Simulation summary

Crystal  Symmetry  Functional  G [GPa]  Young's modulus E [GPa]  Poisson's coefficient ν  Crystallographic density D_x [g cm⁻³]  Bulk modulus under hydrostatic loading [GPa]  Elastic anisotropy (universal index)
ordered Zr₀.₅Ti₀.₅Te₂  C2/m, No. 12  r2SCAN+rVV10  19.8  48.3  0.22  6.17  26.4  1.2
Hf₂VAl  P4/mmm, No. 123  r2SCAN  60.7  156  0.29  9.72  122  1.2
PbTe₂  I4/mcm, No. 140  r2SCAN+rVV10  17.6  46.4  0.32  7.75  42.9  2.2
BaCu₃Zn₂  Cmcm, No. 63  r2SCAN  26.0  69.1  0.33  6.98  66.6  0.54
Gd₃Au₇Sn₃  P6₃/m, No. 176  r2SCAN  23.9  66.0  0.38  13.1  92.4  0.68
Pt₃In₂Si  Cmcm, No. 63  r2SCAN  52.3  141  0.35  12.7  152  1.5
Zn₂VIO₇  Pc, No. 7  r2SCAN  32.5  85.6  0.32  4.90  77.0  0.34
La₆GaSn  P4/mmm, No. 123  r2SCAN  23.1  58.5  0.27  6.79  41.7  0.31
C₁₃H₁₆AgBrN₂  P-1, No. 2  r2SCAN+rVV10  4.3  11.4  0.31  1.93  9.0  3.3
Hf6InN  R-3  r2SCAN  60.9  158  0.30  12.7  131  0.50
As2OS2  P-1  r2SCAN+rVV10  14.7  35.6  0.21  3.81  19.6  2.5
LiBa₂GaS₄  P2₁/m, No. 11  r2SCAN+rVV10  23.7  60.9  0.29  4.03  46.9  1.2
SrB₂S₄  R-3, No. 148  r2SCAN  10.7  28.7  0.34  2.49  24.0  5.0
SrMgAu₂Si  I-4m2, No. 119  r2SCAN  23.7  64.4  0.36  8.19  74.8  0.44
Er₃Ir₃Ga₈  Immm, No. 71  r2SCAN  59.6  152  0.28  11  113  0.20
SrZn₂GaAl  I4mm, No. 107  r2SCAN  36.9  91.6  0.24  5.10  58.8  0.25
BaLaB₁₂  P4/mmm, No. 123  r2SCAN  143  333  0.17  4.53  166  0.56
Y₃ScMg₆  P2₁/m, No. 11  r2SCAN  25.6  64.3  0.26  2.95  43.9  3.0
KYGeS₄  P2₁, No. 4  r2SCAN+rVV10  17.6  44.1  0.25  3.14  28.1  1.1
Ba3YRh2O9  P-3m1  r2SCAN  75.5  194  0.29  6.78  153  0.00
Au₂CuGe  P4/mmm, No. 123  r2SCAN  22.2  62.9  0.42  13.6  124  2.2
Bi₂Sn₃S₆  C2/m, No. 12  r2SCAN+rVV10  21.4  54.1  0.26  5.73  36.6  0.85
FeCoRh₂  P4/mmm, No. 123  r2SCAN  93.0  244  0.31  10.1  215  1.2
Ti₆Ga₂O  Fm-3m, No. 225  r2SCAN  60.4  159  0.32  5.55  146  2.2